Computed values

Rb3NaIr2O9 (P63/mmc) by r2SCAN meta-GGA → states at Fermi level with spin-orbit coupling 0.48 per eV per atom, cohesive energy with spin-orbit coupling 4.02 eV/atom
CoPt (No. 63) by r2SCAN meta-GGA → states at Fermi level with spin-orbit coupling 0.63 per eV per atom, cohesive energy with spin-orbit coupling 4.99 eV/atom
Hf3Ti2Bi4 (C2/m) by r2SCAN meta-GGA → states at Fermi level with spin-orbit coupling 0.61 per eV per atom
MgPdPt4 (No. 11) by r2SCAN meta-GGA → states at Fermi level with spin-orbit coupling 0.98 per eV per atom
Sc2Zr2BiSb (No. 107) by r2SCAN meta-GGA → states at Fermi level with spin-orbit coupling 1.06 per eV per atom
Y4IrGa3 (Pmm2) by r2SCAN meta-GGA → states at Fermi level with spin-orbit coupling 0.77 per eV per atom
TaMo7 (No. 65) by r2SCAN meta-GGA → states at Fermi level with spin-orbit coupling 0.48 per eV per atom
Ca2Zn2Sn (No. 65) by r2SCAN meta-GGA → states at Fermi level with spin-orbit coupling 0.38 per eV per atom
Hf2NiGe (P21/m) by r2SCAN meta-GGA → states at Fermi level with spin-orbit coupling 0.62 per eV per atom
LiPa9O20 (No. 2) by r2SCAN meta-GGA → states at Fermi level with spin-orbit coupling 0.67 per eV per atom
Ca3Au8Ga3 (No. 12) by r2SCAN meta-GGA → states at Fermi level with spin-orbit coupling 0.32 per eV per atom
PuSn2Sb (P4/mmm) by r2SCAN+rVV10 → states at Fermi level with spin-orbit coupling 0.88 per eV per atom